{"compound": "Mg2Y3In", "space_group": "P4/mmm, no. 123", "method": "r2SCAN+D3(BJ)-ATM", "volume [Å³ per atom]": 27}
{"compound": "Ca2AgCu2", "space_group": "C2/c, no. 15", "method": "PET-MAD-S 1.6 (machine-learned potential)", "volume [Å³ per atom]": 21}